{"compound": "RhCl(CO) adsorbed on Cl-precovered Rh(111) with 3.0 Cl atoms per nm²", "system": "simulation cell of 1.01 nm² in the surface plane", "method": "rev-vdW-DF2", "shortest Rh_ads–Rh_surf distance [angstrom]": 2.52, "nearest surface Rh distance from adsorbate C [angstrom]": 2.01, "nearest surface Rh distance from adsorbate Cl [angstrom]": 2.45, "r(Rh–C) within the adsorbate [angstrom]": 1.96, "r(C–O) within the adsorbate [angstrom]": 1.18, "r(Rh–Cl) within the adsorbate [angstrom]": 2.35}